Simulation summary

Q: What does r²SCAN+rVV10 give for ordered Hg0.2Zn0.8S (No. 82)?
A: The bulk modulus is 77 GPa.